Simulation summary

tetragonal (P42/nmc) HfO2 with Sc on 12.5% of the cation sites and Mo on 6.25% of the cation sites, stress-free, one quasi-random Hf26Sc4Mo2O64 cell by r2SCAN+rVV10 (remark: the tetragonal cell is distorted, and is tetragonal only on average) -> crystal density 9.497 g/cm3, effective polar phonon frequency 249 cm⁻¹
a free-standing (111) film of 6 cation layers cut from polar orthorhombic (Pca21) ZrO2, polar axis c, with 1 × (OH⁻ added on the positive face and H⁺ added on the negative face), doped with 2 Al for Zr and 1 O vacancy per 46 Å² cell, dopants in the outermost cation layer at the polarization's negative face by r2SCAN+rVV10 (remark: this method missed its lab check; includes a lasting rearrangement of the host) -> Al segregation energy with respect to the middle of the slab (negative values favor segregation) -0.596 eV per Al
wurtzite GaN [P6<sub>3</sub>mc], indium incorporated on the gallium sublattice next to manganese incorporated on the gallium sublattice (In<sub>Ga</sub>–Mn<sub>Ga</sub>), charge -1, spin 5/2, about Cs symmetry, nucleus: Ga with 4 N at 1.91 to 1.96 Å, 3.23 Å from the atom with the most spin, mean of 2 alike by PBEsol on HSE06 geometries (remark: the isotropic part lacks core polarization) -> Fermi contact term for ⁶⁹Ga 12.2 MHz, anisotropic part (A∥ − a<sub>iso</sub>)/2 of the ⁶⁹Ga hyperfine interaction 0.66 MHz
adsorbate-free Rh(111), band of the antisymmetric C-H stretch of CH3 bonded to N (2 modes per cell) at the reacting site before the step NMe2* + H* → HNMe2 (earlier: HNMe2 dissociates at a bond to H), slab model with a cell area of 1.0 nm² by rev-vdW-DF2 -> average length of the stretching bonds 1.106 Å
(0001)-oriented α-Al<sub>2</sub>O<sub>3</sub> with its surface hydroxylated to 15.3 bridging OH per nm², Cu atom (in C8H17Cu2N2; bonded to N and Cu, and to O of the surface; one of 2 alike) of the adsorbed product of the step O-H* + [Cu(iPr-amd)]2 → O-Cu2(iPr-amd)* + HiPr-amd (iPr-amd = N,N'-diisopropylacetamidinato), surface concentration Γ = 0.73 nm⁻² by r2SCAN on r2SCAN+rVV10 geometries (remark: the product may have lower forms) -> ground-state QTAIM charge of Cu 0.56 e, final-state partial charge on Cu from Bader analysis, including the charge of the core hole 1.20 e, adsorbate Bader electron gain in the core-hole state (overstates charge transfer) 0.17, spread of the Cu 2p3/2 initial-state shifts across like atoms (highest minus lowest) 0.18 eV
non-crystalline In-Zn oxide of metal composition In:Zn = 2:1, H atom (neighbours In at 1.80 Å (which has 5 O), In at 1.92 Å (5 O); nearest O at 2.56 and 2.63 Å) at interstitial H (charge -1; as H on metal; nearest metals In at 1.8 Å, In at 1.9 Å, Zn at 2.9 Å, In at 3.0 Å and In at 3.2 Å) by HSE06 on r2SCAN geometries (remark: such values missed their lab check, which had only other elements; a learned potential made the glass; usually not the lowest form at this charge) -> C_Q (e²qQ/h) of ²H 0.073 MHz, quadrupolar asymmetry parameter η<sub>Q</sub> 0.12
baddeleyite (ZrO<sub>2</sub>), carbon incorporated on the oxygen sublattice (C<sub>O</sub>), 4-fold Zr-coordinated O site, mean distance 2.21 Å, total magnetic moment 1 μB for q = -1 and 0 μB for q = -2 by HSE06 (remark: one charge is never the lowest (negative U)) -> generalised configuration coordinate offset ΔQ between the -1 and -2 charge states 1.90 amu^½ Å, maximum atomic displacement between charge states -1 and -2 0.11 Å
interstitial H in amorphous In-Y oxide (In:Y = 5:1), mean over sites, Fermi level at the conduction band minimum, against ½H2 by r2SCAN (remark: a learned potential made the glass; not checked against measurements) -> charged-state formation energy (q = +1) -0.82 eV, formation energy in charge state -1 (hydride configurations only for charge -1) 1.20 eV
ZrSiO4 [I41/amd], N on O's site next to a vacancy of O, charge +2, spin 1/2, about Cs symmetry, nucleus: Zr with 6 O at 2.01 to 2.22 Å and 1 N at 2.28 Å, 2.28 Å from the atom with the most spin by r2SCAN on HSE06 geometries (remark: the isotropic part is numerically unsure by about 3 MHz; the isotropic part lacks core polarization; in a test radical the isotropic part was over 25% off the all-electron value) -> ⁹¹Zr Fermi contact term A<sub>iso</sub> 10.8 MHz
vacancy-compensated Sr-doped Hf<sub>0.5</sub>Zr<sub>0.5</sub>O<sub>2</sub> in the antipolar Pbca structure, 3.12% Sr on cation sites, 1.56% V_O on O sites, in-plane lattice fixed to the polar phase's (001) plane at +1% biaxial strain, most stable orientation of this phase, one Zr<sub>16</sub>Hf<sub>15</sub>SrO<sub>63</sub> special quasirandom structure by r2SCAN+rVV10 -> ECN(O) 3.4, average length of bonds to O 2.141 Å
isolated In adatom at the B-type step (triangular microfacet) on Pt(111) by r2SCAN+rVV10 (remark: the slab's magnetism may be an artefact) -> energy at the lower step edge relative to the terrace -0.624 eV
surface reaction Al(CH₃CH(CH₂)CH₃)3(ads) + RuCl₄(ads) → Al(CH₃CH(CH₂)CH₃)3Cl(ads) + RuCl₃(ads) on Al-terminated RuAl(100) by r2SCAN+rVV10//rev-vdW-DF2 (remark: the same calculation in rev-vdW-DF2 missed its lab check; a lower minimum lies just before the saddle; further bonds break past the saddle) -> barrier height from the separately adsorbed reactants 0.39 eV
Cu(CF2C(O)CHC(CF3)O)(hfac) adsorbed on Al/Cu-terminated η2-CuAl(001) (axes b < c < a), hfac: hexafluoroacetylacetonate by r2SCAN+rVV10//rev-vdW-DF2 (remark: the same calculation in rev-vdW-DF2 missed its lab check; some starts fell apart, so it may be short-lived) -> formation energy relative to Cu(s), H<sub>2</sub>O(g), CH<sub>4</sub>(g), HF(g) and H<sub>2</sub>(g) 16.18 eV
non-crystalline Ga-Zn oxide of metal composition Ga:Zn = 1:2, Ga atom (bonded to 4 O; 3.73 Å from the defect) at an O vacancy holding one H (charge +1; as H on metal; the missing O was bonded to 1 Ga and 3 Zn; nearest metals Zn at 1.8 Å, Zn at 1.9 Å, Zn at 2.8 Å, Ga at 3.0 Å and Zn at 3.2 Å) by r2SCAN (remark: such values missed their lab check; a learned potential made the glass; includes a lasting rearrangement of the glass) -> ⁷¹Ga NMR quadrupolar coupling parameter C_Q -11.8 MHz, quadrupolar asymmetry parameter η<sub>Q</sub> 0.83
the reaction (CH3)2NNH2* → CH3N(CH2)NH2* + H* on Mo(110) precovered with 10.7 CO per nm², 1.12 nm² cell by rev-vdW-DF2 (remark: this method missed its lab check on clean surfaces' barriers; the barrier may be too high, as the path starts above the reactants' lowest state; further bonds break past the saddle) -> activation barrier relative to the adsorbed reactant 1.05 eV, ΔE<sub>TS</sub> relative to the clean surface (gas-phase reference for both) 1.28 eV
In-Ga-Zn oxide (amorphous, 3:2:1 metal atomic ratio), O atom (neighbours Ga at 1.85 Å (which has 4 O), Ga at 1.97 Å (5 O), In at 2.25 Å (6 O), In at 2.63 Å (6 O)), quenched sample no. 3, free of defects, convolved with a 1 eV broadening function, energies calibrated on the observed peak of ZnO by r2SCAN with a full core hole (remark: not checked against measurements; a learned potential made the glass) -> cross-section at the top of the only O K-edge NEXAFS peak 1.35 Mb
F on O's site in amorphous Ga-Zn oxide (Ga:Zn = 1:5), at an O site originally bonded to Ga at 1.87 Å, Zn at 2.02 Å, Zn at 2.03 Å, Zn at 2.12 Å by HISS (remark: a learned potential made the glass; not checked against measurements; one site in one model; includes a lasting rearrangement of the glass) -> Fermi level, counted upwards from the conduction band minimum, at which the ion takes two electrons and parts into a neutral O vacancy and a distant ion (charge +1) 0.38 eV
In-Ga-Zn oxide (amorphous, 1:3:2 metal atomic ratio), O atom (bonded to 2 Ga and 1 Zn; 3.44 Å from the defect) at an O vacancy (charge 0; the missing O was bonded to 2 In, 1 Ga and 1 Zn; nearest metals In at 1.8 Å, Zn at 1.9 Å, In at 2.3 Å, Zn at 3.2 Å and Ga at 3.2 Å) by r2SCAN (remark: not checked against measurements; a learned potential made the glass; includes a lasting rearrangement of the glass; with the core hole its sign may differ) -> initial-state O 1s core-level binding energy shift relative to the O average in the defect-free film 0.18 eV, initial-state O 1s core-level binding energy shift relative to the same atom in the defect-free structure -0.13 eV
4H-SiC(000-1) surface terminated by one H on every topmost C atom, etch step (*Si)3CH + Cl(g) → (*Si)3C• + HCl(g) (Cl• taking H), in-plane supercell area: 0.98 nm2 by rev-vdW-DF2//r2SCAN+rVV10 (remark: not checked against measurements; on the hexagonally stacked one of this polytype's two terraces; without the halogen atom's spin-orbit coupling) -> reaction energy from the separated reactants to the separated products -0.19 eV
amorphous In-Ga oxide (In:Ga = 1:2), O atom (bonded to 2 In and 1 Ga; 3.08 Å from the defect) at an O vacancy with one H 3.6 Å away (charge -1; as H on metal; the missing O was bonded to 1 In and 2 Ga; the metals nearest to the vacant site are In at 1.5 Å, Ga at 1.7 Å, In at 2.5 Å, Ga at 3.0 Å and Ga at 3.3 Å) by HSE06 on r2SCAN geometries (remark: such values missed their lab check; a learned potential made the glass; metals trap two of the electrons, and in HSE06 such forms are almost never as stable as charge +1) -> ¹⁷O quadrupole coupling C_Q (eQV_zz/h) 5.96 MHz
gas-phase ligand exchange AlH(CH3CH(CH3)O)(CH3) + AlH3 → AlH2(CH3CH(CH3)O) + AlH2(CH3) by ωB97M-V//ωB97X-D3(BJ) (remark: not checked against measurements; no saddle was found, and the real rate may be far lower; the pair may be trapped as a complex) -> log₁₀ of an upper limit to the reaction efficiency per collision at 100 °C in the high-pressure limit -0.1, log₁₀ of an upper limit to the reaction efficiency per collision at 200 °C in the high-pressure limit -0.1
the reaction CH2CHCHCH* + O* → CH2CHCCH* + OH* on Ir(100) by r2SCAN+rVV10//rev-vdW-DF2 (remark: not checked against measurements) -> reaction energy at infinite separation of the adsorbed species -0.44 eV
c-In<sub>2</sub>O<sub>3</sub>, zirconium incorporated on the indium sublattice next to fluorine at an interstitial site (Zr<sub>In</sub>–F<sub>i</sub>), lowest-energy structure taken separately for each charge by HSE06 (remark: not checked against measurements) -> ΔE^f (q = 0, hydrostatic, ΔV/V<sub>0</sub> = -1.5%) 88 meV, ΔE^f (q = 0, hydrostatic, ΔV/V<sub>0</sub> = +1.5%) -85 meV, change in defect formation energy at -2% biaxial strain in the (001) plane, most favorable orientation, charge state 0 137 meV, change in defect formation energy at +2% biaxial strain in the (001) plane, most favorable orientation, charge state 0 -104 meV, change in defect formation energy at -1% strain under uniaxial stress along [110] for charge state 0, most favorable orientation -2 meV, change in defect formation energy at +1% strain under uniaxial stress along [110] for charge state 0, most favorable orientation -42 meV
zinc-blende GaP [F-43m], sulfur incorporated on the phosphorus sublattice next to a gallium monovacancy (S<sub>P</sub>–V<sub>Ga</sub>), charge -1, spin 1/2, about Cs symmetry, nucleus: Ga with 4 P at 2.34 to 2.38 Å, 2.34 Å from the atom with the most spin, mean of 2 alike by r2SCAN on HSE06 geometries -> net spin within the atom's Voronoi cell 0.003 electrons